DFT results

Crystal; Case; Functional; Remark; Initial-state contribution to the O 1s binding energy shift from the average over O atoms in the defect-free film [eV]; Defect-induced initial-state shift in the O 1s binding energy of the same atom [eV]
amorphous Ga-Zn oxide (Ga:Zn = 1:2); "O atom (bonded to 1 Ga and 2 Zn; 3.96 Å from the defect) at interstitial H (charge -1; as a hydroxyl; nearest metals Zn at 2.2 Å, Zn at 2.4 Å, Zn at 2.4 Å, Zn at 2.5 Å and Zn at 2.6 Å)"; DFT-r2SCAN; "not checked against measurements; a learned potential made the glass; metals trap two of the electrons, and in HSE06 such forms are almost never as stable as charge +1; includes a lasting rearrangement of the glass; without the cell's charged background, about 0.2 eV higher per unit of positive charge; with the core hole its sign may differ"; -0.07; 0.03